Formula & Space group & Case & Theory & Result \\
\hline
K2LiInP2 & Ibam & - & r²SCAN+rVV10 & net spin moment 0.0 μB per atom \\
CaBeB$_2$O$_5$ & I$\bar{4}$ & - & DFT-r2SCAN & theoretical band gap E$_g$ 4.7 eV \\
RbBi2O2F3 & Cmcm & - & DFT-r2SCAN & volume 17 Å³ per atom \\
Rb$_3$GeS$_3$ & C2/m & - & r²SCAN+rVV10 & crystal density 2.94 g/cm^3; decomposition energy (negative if stable) 148 meV atom⁻¹; energy of cohesion 3.34 eV per atom \\
ZnInGaSe$_4$ & I$\bar{4}$ & - & DFT-r2SCAN & optical dielectric constant 6.81; frequency of the softest optical mode at the Brillouin-zone center 71 cm-1; highest optical phonon frequency for q → 0 including the nonanalytic term 275 cm-1 \\
CdXe3 & P63/mmc & - & r²SCAN+rVV10 & net spin moment 0.0 μB per atom \\
CsNb$_2$HO$_5$ & C2 & no spin & DFT-r2SCAN & volume 16 Å³ per atom \\
BeO & Pbca & - & DFT-r2SCAN & net spin moment 0.0 μB per atom \\